[r2SCAN+rVV10] zinc-blende germanium carbide: crystal density = 5.93 g/cm3, signed distance to the hull of all other phases (positive above) = 336 meV/atom, E_coh per atom = 5.55 eV per atom
[r2SCAN+rVV10] K2CaTe2 (I41/acd, tetragonal): crystal density = 2.97 g/cm3, signed distance to the hull of all other phases (positive above) = 86 meV/atom, E_coh per atom = 3.22 eV per atom
[DFT (r2SCAN)] Y2Co2Al (Immm, orthorhombic): crystal density = 5.60 g/cm3, signed distance to the hull of all other phases (positive above) = 7 meV/atom, E_coh per atom = 4.53 eV per atom, DOS(EF) = 0.40 per eV per atom
[r2SCAN+rVV10] InSiSe3 (P-31m, trigonal): crystal density = 5.05 g/cm3, signed distance to the hull of all other phases (positive above) = -52 meV/atom, E_coh per atom = 3.73 eV per atom
[DFT (r2SCAN)] HfTiNb4 (P4/mmm, tetragonal): crystal density = 8.92 g/cm3, signed distance to the hull of all other phases (positive above) = 57 meV/atom, E_coh per atom = 6.08 eV per atom, DOS(EF) = 1.68 per eV per atom
[DFT (r2SCAN)] TiRuSi4 (F222, orthorhombic): crystal density = 5.53 g/cm3, E_coh per atom = 5.38 eV per atom, DOS(EF) = 0.029 per eV per atom
[DFT (r2SCAN)] CdZnSiTe2Se2 (C2, monoclinic): crystal density = 5.19 g/cm3, signed distance to the hull of all other phases (positive above) = 51 meV/atom, E_coh per atom = 2.90 eV per atom
[DFT (r2SCAN)] Re4Os2Ir (P63/mmc, hexagonal): crystal density = 21.72 g/cm3, signed distance to the hull of all other phases (positive above) = 59 meV/atom, E_coh per atom = 7.77 eV per atom, DOS(EF) = 0.64 per eV per atom
[DFT (r2SCAN)] In7GaSe8 (R3m, rhombohedral): crystal density = 5.19 g/cm3, signed distance to the hull of all other phases (positive above) = 8 meV/atom, E_coh per atom = 3.17 eV per atom
[DFT (r2SCAN)] Ni2CrMoO8 (Amm2): crystal density = 4.58 g/cm3, signed distance to the hull of all other phases (positive above) = 11 meV/atom, E_coh per atom = 5.16 eV per atom
[r2SCAN+rVV10] CaTe2 (Pa-3, cubic): crystal density = 4.61 g/cm3, signed distance to the hull of all other phases (positive above) = 86 meV/atom, E_coh per atom = 3.61 eV per atom
[DFT (r2SCAN)] Ti2NbPt3Al2Ge (Imm2, orthorhombic): crystal density = 9.24 g/cm3, signed distance to the hull of all other phases (positive above) = 73 meV/atom, E_coh per atom = 5.74 eV per atom, DOS(EF) = 0.80 per eV per atom
[DFT (r2SCAN)] CoZn3 (P-6m2, hexagonal): crystal density = 8.12 g/cm3, signed distance to the hull of all other phases (positive above) = 92 meV/atom, E_coh per atom = 2.26 eV per atom, DOS(EF) = 0.53 per eV per atom
[DFT (r2SCAN)] β-MnS (F-43m): crystal density = 3.40 g/cm3, signed distance to the hull of all other phases (positive above) = -99 meV/atom, E_coh per atom = 4.21 eV per atom [experiment: density = 3.265 g/cm³ (cubic, F-43m, theoretical (X-ray) density); MnS (Fm-3m): cohesive energy = 4.01 eV per atom (heats of formation)]
[r2SCAN+rVV10] YNb3S6 (P6322, hexagonal): crystal density = 4.65 g/cm3, signed distance to the hull of all other phases (positive above) = -20 meV/atom, E_coh per atom = 5.97 eV per atom
[DFT (r2SCAN)] Heusler Co2TiSn (Fm-3m, cubic): crystal density = 8.50 g/cm3, signed distance to the hull of all other phases (positive above) = -68 meV/atom, E_coh per atom = 4.72 eV per atom, DOS(EF) = 0.21 per eV per atom [experiment: density = 8.49 g/cm³ (AlCu2Mn type, X-ray density)]
[r2SCAN+rVV10] W5Mo (Cmmm, orthorhombic): crystal density = 17.83 g/cm3, signed distance to the hull of all other phases (positive above) = 10 meV/atom, E_coh per atom = 7.99 eV per atom, DOS(EF) = 0.39 per eV per atom
[DFT (r2SCAN)] potassium dithioferrate (C2/c, monoclinic): crystal density = 2.64 g/cm3, signed distance to the hull of all other phases (positive above) = -57 meV/atom, E_coh per atom = 3.90 eV per atom [experiment: density = 2.563 g/cm³]
[DFT (r2SCAN)] Sn3Ge (Pna21, orthorhombic): crystal density = 5.57 g/cm3, signed distance to the hull of all other phases (positive above) = 38 meV/atom, DOS(EF) = 0.01 per eV per atom
[SCAN] Tl2Nb2O7 (Ima2): crystal density = 7.69 g/cm3
[DFT (r2SCAN)] RbNbO2F2 (Ama2, orthorhombic): crystal density = 4.00 g/cm3, E_coh per atom = 5.54 eV per atom
[DFT-PBEsol] Zr4Pd2O (Fd-3m, cubic): crystal density = 8.31 g/cm3, signed distance to the hull of all other phases (positive above) = 4 meV/atom, DOS(EF) = 1.10 per eV per atom
[DFT (r2SCAN)] ZnSc9N10 (P4/m, tetragonal): crystal density = 4.49 g/cm3, signed distance to the hull of all other phases (positive above) = 78 meV/atom, E_coh per atom = 6.17 eV per atom, DOS(EF) = 0.20 per eV per atom
[r2SCAN+rVV10] MgZnAs2 (Pca21, orthorhombic): crystal density = 4.81 g/cm3, E_coh per atom = 2.78 eV per atom
[DFT (r2SCAN)] BeWO4 (F-43m): crystal density = 3.58 g/cm3, signed distance to the hull of all other phases (positive above) = 45 meV/atom, E_coh per atom = 6.34 eV per atom
[r2SCAN+rVV10] TlIn5P6 (P31m, trigonal): crystal density = 5.18 g/cm3, signed distance to the hull of all other phases (positive above) = 42 meV/atom, E_coh per atom = 3.33 eV per atom
[DFT (r2SCAN)] Ru16Ge7Si9 (R3, rhombohedral): crystal density = 9.09 g/cm3, signed distance to the hull of all other phases (positive above) = 14 meV/atom, E_coh per atom = 5.79 eV per atom
[DFT (r2SCAN)] Sc3Hf4Ir4Pt3Sb7 (Imm2, orthorhombic): crystal density = 11.48 g/cm3, signed distance to the hull of all other phases (positive above) = 6 meV/atom, E_coh per atom = 5.95 eV per atom
[optB86b-vdW] LiAl5 (Cmcm): crystal density = 2.38 g/cm3, signed distance to the hull of all other phases (positive above) = 38 meV/atom, DOS(EF) = 0.43 per eV per atom
[DFT (r2SCAN)] Ca3ErO4 (Pm-3m): crystal density = 5.43 g/cm3, signed distance to the hull of all other phases (positive above) = 99 meV/atom, DOS(EF) = 0.18 per eV per atom
[r2SCAN+rVV10] BaIn2P2 (P63/mmc): crystal density = 5.14 g/cm3, signed distance to the hull of all other phases (positive above) = 6 meV/atom, E_coh per atom = 3.69 eV per atom
[r2SCAN+U] Nb2V4O9 (P-3c1): crystal density = 5.34 g/cm3, signed distance to the hull of all other phases (positive above) = -8 meV/atom